HISS gives N on O's site in amorphous In-Zn oxide (In:Zn = 5:1) (mean over sites) (remark: a learned potential made the glass; not checked against measurements, and a related check on crystals missed) a (+/−) defect level below the bottom of the conduction band of 0.50 eV and a (+/−) defect level above the top of the valence band of 2.28 eV.
r2SCAN meta-GGA predicts that interstitial O in amorphous In-Zn-O with an In/Zn atomic ratio of 1/1 (at a site where it rests at charge 0 as a peroxide ion, with O bonded to In at 2.19 Å, In at 2.23 Å, In at 2.30 Å, and O bonded to Zn at 1.99 Å, In at 2.27 Å) (remark: a learned potential made the glass; not checked against measurements, and a related check on crystals missed; the RPA puts such levels lower in energy; one site in one model; includes a lasting rearrangement of the glass) has a (0/2−) defect level below the bottom of the conduction band of 0.60 eV.
DD-PBE0 gives an interstitial O2 molecule in amorphous In-Ga-Zn oxide (In:Ga:Zn = 2:1:2) (at a site beside a void where it rests at charge 0 as a triplet O2 molecule, with O bonded to Zn at 2.45 Å, and O bonded to no metal) (remark: a learned potential made the glass; not checked against measurements, and a related check on crystals missed; one site in one model) a (−/2−) defect level below the bottom of the conduction band of 0.61 eV.
HISS predicts that interstitial O in amorphous In-Ga-Zn-O with an In:Ga:Zn atomic ratio of 1:1:2 (site with a peroxo group for q = 0, binding Ga (1.93 Å) and In (2.19 Å) through one O, In (2.07 Å) and Zn (2.20 Å) through the other) (remark: a learned potential made the glass; not checked against measurements, and a related check on crystals missed; a single hole may be bound too weakly; one site in one model) has a (0/−) defect level below the bottom of the conduction band of 1.16 eV, a (−/2−) defect level below the bottom of the conduction band of 1.57 eV, a (0/−) defect level above the top of the valence band of 2.27 eV and a (−/2−) defect level above the top of the valence band of 1.85 eV.
HSE06 (relaxed in HSE06) predicts that the F_O defect in melt-quenched amorphous InGaZnO<sub>4</sub> (quench rate: 270 K/ps) (oxygen position formerly bound to one gallium (1.82 Å) and two indium atoms (2.14, 2.32 Å)) (remark: a learned potential made the glass; not checked against measurements; one site in one model) has a (+/−) defect level below the bottom of the conduction band of -0.71 eV.
r2SCAN meta-GGA gives N on O's site in amorphous In-Zn oxide (In:Zn = 1:2) (at an O site originally bonded to Zn at 1.95 Å, Zn at 2.03 Å, In at 2.12 Å, In at 2.51 Å) (remark: a learned potential made the glass; not checked against measurements, and a related check on crystals missed; the RPA puts such levels lower in energy; one site in one model; includes a lasting rearrangement of the glass) a (+/−) defect level below the bottom of the conduction band of 0.24 eV.
HSE06 (relaxed in HSE06) predicts that the N_O defect in a-In-Ga-Zn-O with a cation ratio of In:Ga:Zn = 3:2:1 (oxygen position formerly bound to one zinc (2.01 Å) and two indium atoms (2.04, 2.10 Å)) (remark: a learned potential made the glass; not checked against measurements, and a related check on crystals missed; the RPA puts such levels lower in energy; one site in one model) has a (+/−) defect level below the bottom of the conduction band of 0.81 eV.
r2SCAN meta-GGA predicts that N-doped amorphous In-Ga-O (one N_O, In:Ga = 1:2) (on a threefold-coordinated O site with Ga (1.94, 1.97 Å) and In (2.19 Å) neighbors in the pristine host) (remark: a learned potential made the glass; not checked against measurements, and a related check on crystals missed; a single hole may be bound too weakly; one site in one model) has a (+/0) defect level below the bottom of the conduction band of 1.07 eV, a (0/−) defect level below the bottom of the conduction band of 0.52 eV, a (+/0) defect level above the top of the valence band of 0.81 eV and a (0/−) defect level above the top of the valence band of 1.36 eV.
HISS gives N-doped amorphous In-Zn-O (one N_O, In:Zn = 2:1) (site: O, original first shell: 3 In at 2.09/2.22/2.25 Å + 1 Zn at 2.47 Å) (remark: a learned potential made the glass; not checked against measurements, and a related check on crystals missed; a single hole may be bound too weakly; one site in one model; includes a lasting rearrangement of the glass) a (0/−) defect level below the bottom of the conduction band of 1.22 eV and a (0/−) defect level above the top of the valence band of 1.53 eV.
HISS predicts that the N_O defect in a-In-Ga-Zn-O with a cation ratio of In:Ga:Zn = 4:2:3 (O site originally coordinated by Ga (1.80 Å), Zn (1.89 Å) and In (2.14 Å)) (remark: a learned potential made the glass; not checked against measurements, and a related check on crystals missed; one site in one model) has a (+/−) defect level below the bottom of the conduction band of 1.36 eV and a (+/−) defect level above the top of the valence band of 1.83 eV.
HSE06 (relaxed in HSE06) predicts that an O vacancy in amorphous In-Ga-Zn oxide (In:Ga:Zn = 3:1:1) (168-atom sample no. 1) (remark: a learned potential made the glass; not checked against measurements; the RPA puts such levels lower in energy) has a +2/0 transition level depth below the conduction band edge, from the global-minimum site of each charge state of -0.42 eV.
r2SCAN meta-GGA gives interstitial O in amorphous In-Ga-Zn oxide (In:Ga:Zn = 1:4:1) (at a site where it rests at charge 0 as a peroxide ion, with O bonded to In at 2.19 Å, In at 2.19 Å, and O bonded to Ga at 1.87 Å, In at 2.27 Å) (remark: a learned potential made the glass; not checked against measurements, and a related check on crystals missed; the RPA puts such levels lower in energy; one site in one model; includes a lasting rearrangement of the glass) a (0/2−) defect level below the bottom of the conduction band of 1.23 eV.